First-principles data

DFT-r2SCAN run on O vacancy with 2 of its neighboring O swapped for 2 N, near the a-SiO₂/a-InGaZnO₄ interface, within non-crystalline SiO₂, 1.6 Å from interface no. 1 (remark: one site in one model; shallow levels aren't counted; includes a wider rearrangement of the stack) finished: stable charge with the Fermi level at the VBM of amorphous InGaZnO4 = 4 e, stable charge with the Fermi level at the CBM of amorphous InGaZnO4 = 0.00 e
DFT-HSE06 run on aluminum on the gallium site with added fluorine near the interface of a-HfO₂ on a-InGaZnO₄, within non-crystalline InGaZnO₄, 1.0 Å from interface no. 1 (remark: one site in one model; shallow levels aren't counted; the passivant doesn't stay bonded at the defect; includes a wider rearrangement of the stack) finished: stable charge with the Fermi level at the VBM of amorphous InGaZnO4 = 1 e, stable charge with the Fermi level at the CBM of amorphous InGaZnO4 = -1 e
DFT-HSE06 run on nitrogen on the oxygen site with added hydrogen near the interface of a-Al₂O₃ on a-InGaZnO₄, within non-crystalline InGaZnO₄, 2.7 Å from interface no. 2 (remark: one site in one model; shallow levels aren't counted; the passivant doesn't stay bonded at the defect; a nearby site is lower; a lower state of another sort isn't counted; includes a wider rearrangement of the stack; a more oxidized form may be more stable; its depth differs with its charge) finished: stable charge with the Fermi level at the VBM of amorphous InGaZnO4 = 6 e